bare (110) face of tungsten, reaction NMe3 → C3H8N* + H* (by C-H scission; NMe3 = trimethylamine), in-plane cell area 1.13 nm², pressure of the gas 10 Pa | transition-state theory on rev-vdW-DF2//r2SCAN+rVV10 (remark: this method missed its lab check on sticking probabilities) | lg(r_net / s⁻¹) per site, competing pathways excluded, T = 150 °C 4.5 | lg(r_net / s⁻¹) per site, competing pathways excluded, T = 250 °C 4.5 | lg(r_net / s⁻¹) per site, competing pathways excluded, T = 350 °C 4.4 | lg(r_net / s⁻¹) per site, competing pathways excluded, T = 450 °C 4.3
reaction Ru(CF3C(O)CC(CF3)O)(hfac)* → Ru(hfac)* + CF3C(O)CC(CF3)O* on Ru(0001), hfac: hexafluoroacetylacetonate | RPBE//rev-vdW-DF2 (remark: this method puts whole depositions too far uphill) | reaction energy E_rxn, non-interacting separate adsorbates 0.18 eV
intermediate local minimum on the potential energy surface for the gas-phase addition MoO₂I₂ + HCHO → Mo(HCOO)(OH)I₂, singlet, whose only reacting bonds are the old H-C and the new C-O | ωB97M-V//ωB97X-D3(BJ) (remark: not checked against measurements) | enthalpy change from the free reactants at 298 K 12.3 kJ mol⁻¹
gaseous (CF3)2CHOH⁺, doublet, cation of: hexafluoroisopropanol | ωB97X-D3(BJ) | OH group Hirshfeld spin population 0.24 | CH group Hirshfeld spin population 0.22 | lowest Hirshfeld spin population on one C atom that bears no H 0.02 | highest Hirshfeld spin population on one C atom that bears no H 0.25 | lowest spin population on an individual fluorine atom from Hirshfeld analysis 0.00 | highest Hirshfeld spin population among the fluorine atoms 0.08
N dangling bond (back-bonded to two Ga and one Al) near the Al₂O₃/Al₀.₂₅Ga₀.₇₅N(0001) interface, 1.1 Å into the Al0.25Ga0.75N from interface 2, the N face, (000-1), of Al0.25Ga0.75N against Al2O3, total charge +1, reaction: among the atoms of N-H + H on an anion, a step that breaks N-H and O-H and forms N-H and O-H | HISS (remark: one path at one site in one model; a more direct path may be much lower; more than one step, with one saddle converged; not checked against measurements) | forward reaction barrier 0.92 eV | reverse barrier 0.92 eV
N at the coincidence boundary between Mo (110) and TiN (001), A = 0.84 nm² per solute, coincidence lattice of 12:10 surface meshes, azimuthal rotation 26.2°, TiN strained by -1.9% and -4.1% | DFT-r2SCAN (remark: this method missed its lab check; an idealized interface, with no sites tried inside the TiN; the fracture surfaces are metastable) | change in ideal work of separation per segregant atom, Rice-Wang thermodynamic model, segregant on the Mo fracture surface (negative if embrittling) -0.29 eV | change in work of separation per unit area (solute on the Mo fracture surface) -0.06 J m-2
the intermediate in the aqueous oxidation of the Ge-H bond of GeH(SiH3)F-H (a cluster model of SiGe) by HO2⁻, 3 further explicit waters, etchant at 1 mol/L, multistep oxidation; at this point: adduct | ωB97M-V/SMD//B3LYP-D4 | Ge-H Wiberg bond order (bond to the leaving group) 0.92 | intrinsic atomic orbital (IAO) charge on the Ge center 0.67 e | IAO partial charge of the leaving hydrogen atom -0.11 e | Wiberg bond order (WBO) of the new germanium–oxygen bond 0.45
amorphous multicomponent oxide with In, Ga and Zn cations in a mole ratio of 2:2:1, In atom (neighbours O at 2.11, 2.12, 2.14, 2.17 and 2.18 Å; nearest metal Zn at 3.13 Å; 3.02 Å from the defect) at interstitial H (charge +1; as a hydroxyl; nearest metals In at 2.5 Å, In at 2.7 Å, In at 2.7 Å, In at 2.7 Å and Zn at 2.7 Å) | r2SCAN ΔSCF (remark: not checked against measurements; a learned potential made the glass; includes a lasting rearrangement of the glass; without the cell's charged background, about 0.2 eV higher per unit of positive charge) | core-electron binding energy shift ΔCEBE of In 3d from the In mean in the defect-free film 0.14 eV
BO(ad) → B(ad) + O(ad) on PtSi(011) (Si termination, b < a < c) | harmonic transition-state theory on r2SCAN+rVV10//rev-vdW-DF2 (remark: the same calculation in rev-vdW-DF2 missed its lab check on barriers) | log10 of the forward rate coefficient in s⁻¹ at 200 °C -15.0 | log10 of the forward rate coefficient in s⁻¹ at 300 °C -10.0 | log10 of the forward rate coefficient in s⁻¹ at 400 °C -6.6
perovskite SrTiO₃:Hf (2 Hf_Ti per 8 f.u.), one SQS supercell, lattice and ions fully relaxed | DFT (LDA) (remark: not checked against measurements) | ΔE_f w.r.t. 0.75 SrTiO₃ + 0.25 SrHfO₃ (both perovskite) 61.3 meV per formula unit
Co + Xe system (two neutral atoms in free space), lowest-energy state found, zero impact parameter, as a function of c.m. collision energy | scalar-relativistic MP2 (remark: not checked against measurements; less sure, as one determinant describes the pair poorly; far from CCSD(T), as second order isn't enough) | r_min(E = 3 eV) 1.813 angstrom
Zn-doped GaN (P63mc, 1.39% of Ga sites substituted, 6.1×10²⁰ cm⁻³), neutral dopants in a periodic supercell, undoped r2SCAN lattice parameters, without SOC | DFT-r2SCAN (remark: the same calculation in HSE06 missed its lab check) | increase in the optical absorption threshold energy 0.082 eV
Li₂RhGa (#216) | LAK (remark: not checked against measurements) | ρ₀λ figure of merit in the constant-mean-free-path approximation 9.43 ×10⁻¹⁶ Ω m²
4H-SiC, (B_Si + O_C) complex, lowest formation energy configuration for each q | DD-r2SCAN (remark: not checked against measurements) | algebraically smallest eigenvalue of P_ij, the elastic dipole tensor, in the 0 charge state (positive if the crystal expands) -15.1 eV | second-largest principal component of the elastic dipole tensor for charge state 0 (positive if the defect expands the lattice) -13.7 eV | largest principal value of the elastic dipole tensor in charge state 0 (positive for lattice expansion) 4.2 eV
bare (0001) face of cobalt, HfCl4 adsorbed on a full inhibitor layer of (dimethylamino)trimethylsilane (bound by SiMe3(NMe2) → SiC5H14N* + ½ H2; 2.0 per nm²), less one molecule per cell,, in-plane cell area 1.47 nm², pressure of the gas 10 Pa | transition-state theory on optB88-vdW//r2SCAN+rVV10 (remark: not checked against measurements; with estimated vibrations) | log10(equilibrium coverage) of the molecularly adsorbed species at 250 °C, as a fraction of sites and with reactions neglected 0.0
gaseous SnMe2F2, name: difluorodimethyltin | ωB97X-D3(BJ) | E_ZPE 2.088 eV
CoCl₂(10-14), reaction Co* + 2 Cl* + 2 H2(g) → Co vacancy + CoH2(g) + 2 HCl(g) at a top Co atom (originally bonded to 5 Cl), in-plane supercell area: 1.49 nm2 | RPBE//r2SCAN+rVV10 (remark: r2SCAN+rVV10 missed its lab check on which materials etch) | total reaction energy per atom removed 3.94 eV
rutile GeO₂, Cl_O defect, in the q = +1 charge state | r2SCAN + T-matrix (remark: not checked against measurements; the defect's scattering is probably a little low; a weak resonance can come from the cell's size; rough, as an atom is too loosely held to be harmonic) | frequency of resonant phonon scattering 2.1 THz
interstitial H near the interface of Al2O3 on 4H-SiC(0001), 2.5 Å into the 4H-SiC from interface 1, the Si face, (0001), of 4H-SiC against Al2O3, bonded to 1 C + 1 Si at charge +1, bonded to 3 Si at charge -1 | DFT-HSE06 (remark: one site in one model; shallow levels aren't counted; its depth differs with its charge) | thermodynamically stable charge state with E_F at the 4H-SiC valence band maximum 1 e | stable charge state at the CBM of 4H-SiC -1 e
AlAs (#216), substitutional Zn on the Al site at the (111) intrinsic stacking fault, in the q = -1 charge state | PBEsol on r2SCAN geometries (remark: not checked against measurements) | dopant segregation energy at the site closest to the fault plane, taken from the side of the polar fault with the lower dopant energy, negative values meaning segregation is favored 0.035 eV | minimum segregation energy over sites near the planar fault, for the side of the polar fault on which the defect has the lower energy, negative if bound to the fault 0.004 eV
rutile TiO2 with 2 Y for Ti and 1 O vacancy in 8 formula units, lowest arrangement found, (110) film clamped to the lattice of IrO2, space group Cm, the ideal rutile cell's axes a ≤ b, single domain at 0 K and fixed strain | r2SCAN+rVV10 with PBEsol's Born charges and ε∞ (remark: this method missed its lab check; the rutile cell is partly reconstructed; functionals disagree on how polar it is; for one orientation of the dopants; the cell is polar, so this may be a frozen ferroelectric's response; undoped rutile TiO2 comes out much too soft) | static relative permittivity ε_r (lowest principal value) 15.6 | intermediate principal static relative permittivity 43.3 | largest eigenvalue of the static dielectric tensor 94.3
the gas-phase reaction HfCpCl3 + Si(OH)(CH3)(OSiH3)2 → Hf(OSi(CH3)(OSiH3)2)Cl3 + CpH, second reactant: a molecular model of a silanol beside a methyl; surface modeled: a low-k organosilicate | PBE0-D3(BJ)//ωB97X-D3(BJ) (remark: not checked against measurements; another of the model's groups binds in the highest saddle, which may lie too low) | Δ‡H at 298 K (singlet PES, referenced to separated reactants) 42.2 kJ mol⁻¹
substrate-free alpha-Ga₂O₃ film (R-3c corundum) with (11-20) orientation and 2 layers of cations, indices defined for lattice constants 5.0, 5.0, 13.4 Å, nothing adsorbed | HSE06 on r2SCAN+rVV10 geometries (remark: not checked against measurements; it may have no barrier to the lower form; only metastable; the k-mesh can miss a band edge) | VBM depth below the mean vacuum level of the two faces 7.97 eV | average electron affinity (EA) of the top and bottom surfaces 4.79 eV | calculated energy gap (counting any surface states) 3.2 eV
Ti substituting for Al at the metastable form of the coincidence interface of RuAl(110) with O-terminated α-quartz SiO2(0001), one solute atom per 1.26 nm², matched at 10:6 surface cells, rotated by 0°, SiO2 strained by 1.1% and -1% | RPBE (remark: the same calculation in r2SCAN missed its lab check; an idealized interface, with no sites tried inside the SiO2; the partner has distorted; the clean interface may be only metastable; the host has moments that may be an artifact; the interface was relaxed in a higher electronic state; the conductor would break within itself first; the fracture surfaces are metastable; the bare oxygen-rich face may have a lower form) | Δ(2γ_int) per solute atom in the Rice-Wang model, solute on the RuAl fracture surface (negative = embrittling) 0.06 eV